First-principles data

## orthorhombic Cd4 Pb1 Se1 Te4 in Imm2
DFT-LDA results
remark: doubtful: the cell and its end members may not have kept one structure
mixing energy relative to PbCd4Te5 and PbCd4Se5 in the Imm2 structure: -0.648 meV per atom

## monoclinic Cd4 Pb1 Se3 Te2 in Cm
HSE06 hybrid DFT results
remark: doubtful: it includes the strain energy of another functional's geometry
mixing energy relative to PbCd4Te5 and PbCd4Se5 in the Imm2 structure: 1.53 meV per atom